Calculated properties

## 6-layer stack of BN in Ab Bc Ca Ab Bc Ca stacking, sites lettered from the bottom, anions in capitals
LDA results
remark: not checked against measurements
lattice constant (fixed at the lone layer's): 2.489 Å
electrostatic potential step (vacuum above minus below): 742.0 mV
out-of-plane 2D polarization (positive upward): 6.570 pC/m

## 5-layer stack of WSe2 in AbA BaB CbC BaB AbA stacking, sites lettered from the bottom, anions in capitals
rev-vdW-DF2 results
remark: not checked against measurements
lattice constant (fixed at the lone layer's): 3.299 Å
interlayer binding energy (per interface): 22.79 meV/Å²
electrostatic potential step (vacuum above minus below): 0.0 mV
out-of-plane 2D polarization (positive upward): 0.000 pC/m

## R-type WS2 homobilayer switching from AbA BcB to AbA CaC stacking by interlayer sliding, under a vertical pressure of 8 GPa, sites lettered from the bottom, anions in capitals
optB86b-vdW results
remark: not checked against measurements
lattice constant (fixed at the lone layer's): 3.168 Å
change in the electrostatic potential step (vacuum above minus below): 292.5 mV
switchable 2D polarization (half the magnitude of the change in the vertical dipole per area): 1.295 pC/m
2D elastic constant C11 of one layer: 151.2 N/m
2D elastic constant C12 of one layer: 31.5 N/m

## 3-layer stack of InSe in AbbA BccB CbbC stacking, sites lettered from the bottom, anions in capitals
LDA results
remark: not checked against measurements
lattice constant (fixed at the lone layer's): 3.951 Å
electrostatic potential step (vacuum above minus below): -14.4 mV
out-of-plane 2D polarization (positive upward): -0.128 pC/m

## bilayer of α-In2Se3-type Ga2S3 (fourfold side down) on α-In2Se3-type Ga2S3 (fourfold side up) sliding from AcBbA BcCaB to AcBbA CaAbC stacking, sites lettered from the bottom, anions in capitals
r2SCAN+rVV10 results
remark: not checked against measurements
lattice constant (fixed at the lone layer's): 3.593 Å
magnitude of the electrostatic potential step across a lone α-In2Se3-type Ga2S3 layer on this lattice: 1.596 V
change in the electrostatic potential step (vacuum above minus below): 10.0 mV
switchable 2D polarization (half the magnitude of the change in the vertical dipole per area): 0.044 pC/m
interlayer binding energy: 15.94 meV/Å²
2D elastic constant C11 of one layer: 107.8 N/m

## 3-layer stack of H-MoTe2 in AbA BcB CbC stacking, sites lettered from the bottom, anions in capitals
rev-vdW-DF2 results
remark: not checked against measurements
lattice constant (fixed at the lone layer's): 3.523 Å
interlayer binding energy (per interface): 23.38 meV/Å²
electrostatic potential step (vacuum above minus below): -58.6 mV
out-of-plane 2D polarization (positive upward): -0.519 pC/m

## a parallel bilayer of MoS2 sliding from AbA BcB to AbA CaC stacking, at -2% biaxial strain, sites lettered from the bottom, anions in capitals
optB86b-vdW results
remark: not checked against measurements
lattice constant (fixed at the lone layer's with this strain): 3.098 Å
change in the electrostatic potential step (vacuum above minus below): 104.0 mV
switchable 2D polarization (half the magnitude of the change in the vertical dipole per area): 0.461 pC/m
2D elastic constant C11 of one layer: 160.6 N/m
2D elastic constant C12 of one layer: 36.4 N/m

## α-In2Se3 homobilayer (both tetrahedrally coordinated sides at the interface) switching from AcBbA BcCaB to AcBbA CaAbC by interlayer sliding, at -1% biaxial strain, sites lettered from the bottom, anions in capitals
r2SCAN+rVV10 results
remark: not checked against measurements; a layer's own planes slip at some shifts, so it may keep its form only by symmetry
lattice constant (fixed at the lone layer's with this strain): 3.987 Å
change in the electrostatic potential step (vacuum above minus below): 7.2 mV
switchable 2D polarization (half the magnitude of the change in the vertical dipole per area): 0.032 pC/m
interlayer binding energy: 15.17 meV/Å²
peak interlayer shear stress: 297 MPa

## 3-layer stack of WSi2N4 in AbBcBbA BaAcAaB AbBcBbA stacking, sites lettered from the bottom, anions in capitals
LDA results
remark: not checked against measurements
lattice constant (fixed at the lone layer's): 2.885 Å
electrostatic potential step (vacuum above minus below): 0.0 mV
out-of-plane 2D polarization (positive upward): 0.000 pC/m

## an antiparallel bilayer of GaS sliding from AbbA BaaB to AbbA CbbC stacking, sites lettered from the bottom, anions in capitals
optB86b-vdW results
remark: not checked against measurements
lattice constant (fixed at the lone layer's): 3.592 Å

## 4L-MoSe2 in the AbA-BcB-CbC-AcA configuration, sites lettered from the bottom, anions in capitals
optB86b-vdW results
remark: not checked against measurements
lattice constant (fixed at the lone layer's): 3.291 Å
interlayer binding energy (per interface): 25.10 meV/Å²
electrostatic potential step (vacuum above minus below): 0.0 mV
out-of-plane 2D polarization (positive upward): 0.000 pC/m

## bilayer of H-MoSTe (Te-Mo-S from the bottom) on WSe2 sliding from AbA BcB to AbA CaC stacking, sites lettered from the bottom, anions in capitals, strained to a common lattice
r2SCAN+rVV10 results
remark: not checked against measurements
lattice constant: 3.325 Å
biaxial strain of the WSe2 layer: 0.66 %
biaxial strain of the H-MoSTe (Te-Mo-S from the bottom) layer: -0.74 %
magnitude of the electrostatic potential step across a lone H-MoSTe layer on this lattice: 1.536 V
change in the electrostatic potential step (vacuum above minus below): 67.3 mV
switchable 2D polarization (half the magnitude of the change in the vertical dipole per area): 0.298 pC/m

## stack of MoSe2, WSe2 and WSe2 (bottom to top) in AbA BcB CaC stacking, sites lettered from the bottom, anions in capitals, strained to a common lattice
rev-vdW-DF2 results
remark: not checked against measurements
lattice constant: 3.297 Å
interlayer binding energy (per interface): 22.39 meV/Å²
electrostatic potential step (vacuum above minus below): -66.1 mV
out-of-plane 2D polarization (positive upward): -0.585 pC/m

## a stack of WS2, MoS2 and WS2 (bottom to top) in AbA BcB AbA stacking, sites lettered from the bottom, anions in capitals, strained to a common lattice
optB86b-vdW results
remark: not checked against measurements
lattice constant: 3.166 Å
interlayer binding energy (per interface): 25.19 meV/Å²
electrostatic potential step (vacuum above minus below): 0.0 mV
out-of-plane 2D polarization (positive upward): 0.000 pC/m

## AP-stacked bilayer SnSe2 along the sliding path from AbC AcB to AbC BaC, under a vertical pressure of 4 GPa, sites lettered from the bottom, anions in capitals
optB86b-vdW results
remark: not checked against measurements
lattice constant (fixed at the lone layer's): 3.831 Å
change in the electrostatic potential step (vacuum above minus below): -109.6 mV
switchable 2D polarization (half the magnitude of the change in the vertical dipole per area): 0.485 pC/m
2D elastic constant C11 of one layer: 62.9 N/m
2D elastic constant C12 of one layer: 15.0 N/m

## stack of α-In2Se3-type In2S3 (fourfold side down), α-In2Se3-type In2S3 (fourfold side up) and α-In2Se3-type In2S3 (fourfold side up) (bottom to top) in AbBcA BaCcB CbAaC stacking, sites lettered from the bottom, anions in capitals
LDA results
remark: not checked against measurements
lattice constant (fixed at the lone layer's): 3.824 Å